B2 RuTi, Na substitutional on Ti (Na_Ti), doped with 12.5% sodium by DFT-PBEsol → D(E) averaged from about 0.4 eV below to about 0.4 eV above EF 0.493 states/eV per atom